Cl18 K2 Nb6 Sr1 (R-3, #148) | r²SCAN | u<sub>rms</sub> of Cl along c at 298 K 0.134 Å | root-mean-square displacement of chlorine perpendicular to the c axis at 298 K 0.134 Å
Ag2ZnSiTe4 (I-42m) | r2SCAN+rVV10 | u<sub>rms</sub> of Te along c at 298 K 0.122 Å | root-mean-square displacement of tellurium perpendicular to the c axis at 298 K 0.133 Å
La1 P2 Rh2 (P4/nmm, #129) | r²SCAN | u<sub>rms</sub> of La along c at 298 K 0.066 Å | root-mean-square displacement of lanthanum perpendicular to the c axis at 298 K 0.068 Å | u<sub>rms</sub> of Rh along c at 298 K 0.068 Å | root-mean-square displacement of rhodium perpendicular to the c axis at 298 K 0.072 Å | u<sub>rms</sub> of P along c at 298 K 0.071 Å | root-mean-square displacement of phosphorus perpendicular to the c axis at 298 K 0.072 Å
Ca1 Mg6 Ni1 O8 (P4/mmm, #123) | r2SCAN+U | u<sub>rms</sub> of O along c at 298 K 0.068 Å | root-mean-square displacement of oxygen perpendicular to the c axis at 298 K 0.069 Å
Al1 Ba3 N3 (P6<sub>3</sub>/m, #176) | r²SCAN | u<sub>rms</sub> of Ba along c at 298 K 0.103 Å | root-mean-square displacement of barium perpendicular to the c axis at 298 K 0.120 Å | u<sub>rms</sub> of Al along c at 298 K 0.093 Å | root-mean-square displacement of aluminum perpendicular to the c axis at 298 K 0.114 Å | u<sub>rms</sub> of N along c at 298 K 0.126 Å | root-mean-square displacement of nitrogen perpendicular to the c axis at 298 K 0.125 Å
F8 Mg1 Ni3 (R-3m, #166) | r2SCAN+U+rVV10 | u<sub>rms</sub> of Mg along c at 298 K 0.140 Å | root-mean-square displacement of magnesium perpendicular to the c axis at 298 K 0.076 Å | u<sub>rms</sub> of Ni along c at 298 K 0.114 Å | root-mean-square displacement of nickel perpendicular to the c axis at 298 K 0.071 Å | u<sub>rms</sub> of F along c at 298 K 0.109 Å | root-mean-square displacement of fluorine perpendicular to the c axis at 298 K 0.091 Å
S3 Sc2 (Fddd, #70) | r²SCAN | rms displacement of Sc along the a axis at 298 K 0.089 Å | root mean square displacement (RMSD) of Sc along the crystallographic b axis at 298 K 0.087 Å | u<sub>rms</sub> of Sc along c at 298 K 0.083 Å | rms displacement of S along the a axis at 298 K 0.086 Å | root mean square displacement (RMSD) of S along the crystallographic b axis at 298 K 0.084 Å | u<sub>rms</sub> of S along c at 298 K 0.084 Å
Hf2Zn (I4/mmm) | r²SCAN | u<sub>rms</sub> of Hf along c at 298 K 0.075 Å | root-mean-square displacement of hafnium perpendicular to the c axis at 298 K 0.072 Å | u<sub>rms</sub> of Zn along c at 298 K 0.089 Å | root-mean-square displacement of zinc perpendicular to the c axis at 298 K 0.099 Å
In2 Pt3 (P6<sub>3</sub>/mmc, #194) | r²SCAN | u<sub>rms</sub> of Pt along c at 298 K 0.078 Å | root-mean-square displacement of platinum perpendicular to the c axis at 298 K 0.074 Å | u<sub>rms</sub> of In along c at 298 K 0.080 Å | root-mean-square displacement of indium perpendicular to the c axis at 298 K 0.082 Å
Ag1 Ge1 La1 Te3 (P2<sub>1</sub>/m, #11) | r2SCAN+rVV10 | rms displacement of Ag along the a axis at 298 K 0.153 Å | root mean square displacement (RMSD) of Ag along the crystallographic b axis at 298 K 0.124 Å | u<sub>rms</sub> of Ag along c at 298 K 0.119 Å | rms displacement of La along the a axis at 298 K 0.107 Å | root mean square displacement (RMSD) of La along the crystallographic b axis at 298 K 0.086 Å | u<sub>rms</sub> of La along c at 298 K 0.103 Å
As1 Cs2 F5 O1 (I4mm, #107) | r²SCAN | u<sub>rms</sub> of F along c at 298 K 0.184 Å | root-mean-square displacement of fluorine perpendicular to the c axis at 298 K 0.179 Å
Bi2 Cl3 Fe1 O7 Se2 (P2<sub>1</sub>/m, #11) | r2SCAN+U+rVV10 | rms displacement of Bi along the a axis at 298 K 0.105 Å | root mean square displacement (RMSD) of Bi along the crystallographic b axis at 298 K 0.097 Å | u<sub>rms</sub> of Bi along c at 298 K 0.119 Å | rms displacement of Fe along the a axis at 298 K 0.092 Å | root mean square displacement (RMSD) of Fe along the crystallographic b axis at 298 K 0.073 Å | u<sub>rms</sub> of Fe along c at 298 K 0.091 Å